DFT results

rev-vdW-DF2 predicts that substitutional Ag on the Pd site in orthorhombic Mg5PdZn2 intermetallic (space group Fmmm, no. 69) (sublattice concentration 1/4) (remark: doubtful) has a density of states within about 0.4 eV of the Fermi level of 0.311 states/eV per atom.
v2-sregTM gives cubic MgPtTe (magnesium platinum telluride) (space group F-43m, no. 216) a density of states within about 0.4 eV of the Fermi level of 0.166 states/eV per atom.
r2SCAN gives a neutral Cu vacancy in rhombohedral BaCaCuAl intermetallic (space group R3m, no. 160) (periodic cell with 28 atoms) a density of states within about 0.4 eV of the Fermi level of 0.891 states/eV per atom.
r2SCAN+SOC gives a neutral Ti vacancy in tetragonal TiCoGe2 (titanium cobalt germanide) (space group P4/nmm, no. 129) (periodic cell with 32 atoms) a density of states within about 0.4 eV of the Fermi level of 0.536 states/eV per atom.
LDA predicts that neutral antisite Cu on the W sublattice (site 2 of 3) in tetragonal W4IrCuAl10 intermetallic (space group P4/mmm, no. 123) (periodic cell with 32 atoms) has a density of states within about 0.4 eV of the Fermi level of 0.383 states/eV per atom.
HSE06 predicts that neutral antisite Ir on the Ga sublattice (site 1 of 2) in tetragonal Ir4Ga3Al intermetallic (space group P4/mmm, no. 123) (periodic cell with 32 atoms) has a density of states within about 0.4 eV of the Fermi level of 0.209 states/eV per atom.
EV93 predicts that tetragonal Sc9ZrAl2 intermetallic (space group P4/mmm, no. 123) has a density of states within about 0.4 eV of the Fermi level of 1.320 states/eV per atom.
WC predicts that substitutional Mo on the Cu site in rhombohedral CuLaO3 (sublattice concentration 1/8) has a density of states within about 0.4 eV of the Fermi level of 0.271 states/eV per atom.
optB88-vdW gives substitutional Sn on the Ti site in tetragonal TiPd2 intermetallic (space group I4/mmm, no. 139) (sublattice concentration 1/9) a density of states within about 0.4 eV of the Fermi level of 0.625 states/eV per atom.
LDA predicts that substitutional Al on the B site in tetragonal NiRhLa2B2N2 (space group P-4m2, no. 115) (Al doping level: 25%) has a density of states within about 0.4 eV of the Fermi level of 0.348 states/eV per atom.
GFN1-xTB (tight binding) gives substitutional In on the W site in hexagonal TiW2NbSe8 (titanium tungsten niobium selenide) (space group P-6m2, no. 187) (In doping level: 12.5%) (remark: doubtful: it relaxed to a cell whose proportions differ from the given one's by over 8%) a density of states within about 0.4 eV of the Fermi level of 0.709 states/eV per atom.
r2SCAN predicts that substitutional Ni on the Co site in delafossite CoPtO2 (Ni doping level: 25%) (remark: doubtful) has a density of states within about 0.4 eV of the Fermi level of 0.272 states/eV per atom.
r2SCAN predicts that substitutional Br on the C site in rhombohedral Ti3AlC (titanium aluminum carbide) (space group R-3m, no. 166) (sublattice concentration 1/7) has a density of states within about 0.4 eV of the Fermi level of 0.795 states/eV per atom.
r2SCAN+SOC predicts that BaCd2 (space group Imma) has a density of states within about 0.4 eV of the Fermi level of 0.746 states/eV per atom.
HSE06 gives neutral antisite In on the Ca sublattice in tetragonal CaPdIn5 intermetallic (space group P4/mmm, no. 123) (periodic cell with 28 atoms) a density of states within about 0.4 eV of the Fermi level of 0.330 states/eV per atom.
PBEsol predicts that YAu4Ag2 (space group I4/mmm) has a density of states within about 0.4 eV of the Fermi level of 0.470 states/eV per atom.
HISS gives a neutral Mo vacancy (next to 4 Al, 9 Mo and 1 Ti) in rhombohedral TiMo5Al2 intermetallic (space group R-3m, no. 166) (periodic cell with 32 atoms) a density of states within about 0.4 eV of the Fermi level of 0.536 states/eV per atom.
optB88-vdW gives monoclinic Si4CSn3 (space group Cm, no. 8) a density of states within about 0.4 eV of the Fermi level of 0.152 states/eV per atom.
PBEsol gives substitutional Zr on the Hf site in trigonal HfTa3C2 (hafnium tantalum carbide) (space group P-3m1, no. 164) (sublattice concentration 1/6) a density of states within about 0.4 eV of the Fermi level of 0.526 states/eV per atom.
HSE06 gives trigonal In3AgPdIrY3 (space group P3, no. 143) a density of states within about 0.4 eV of the Fermi level of 0.410 states/eV per atom.
r2SCAN+SOC gives substitutional Ta on the W site (next to 6 Ti and 8 W) in rhombohedral Ti2W5 intermetallic (space group R-3m, no. 166) (Ta doping level: 20%) a density of states within about 0.4 eV of the Fermi level of 0.940 states/eV per atom.
PBEsol gives neutral antisite Al on the Ti sublattice (6-fold site) in rhombohedral Hf2Ti3Al2C3 (hafnium titanium aluminum carbide) (space group R-3m, no. 166) (periodic cell with 40 atoms) a density of states within about 0.4 eV of the Fermi level of 0.323 states/eV per atom.
LDA predicts that trigonal In2BNP2 (space group P3m1, no. 156) has a density of states within about 0.4 eV of the Fermi level of 0.107 states/eV per atom.
TM predicts that Ce substituting for Ti in ε-Ti2N (space group P42/mnm) (25% Ce) has a density of states within about 0.4 eV of the Fermi level of 1.140 states/eV per atom.